Computed values

A surface Hf atom (bonded to 6 O and H; 1.9 Å below the adsorbate-free surface's top heavy atom) beside intact adsorbed SiH3Cl on hydroxylated monoclinic HfO2 (-111) facet with 2.3 terminal OH and 2.3 μ-OH groups per nm² (coverage 0.76 per nm²) was studied in r2SCAN ΔSCF on r2SCAN+rVV10 geometries (remark: its lab check passed, but had no case like this; partly dissociated, with a bond stretched by over 18%; its calibration, in a metal, may not carry over; at best metastable, as a reacted form is lower; less sure for a transition metal in a compound), where its Hf 4f7/2 binding energy (referenced to the vacuum level of the adsorbate-free surface, calibrated to one measured line) equals 21.39 eV.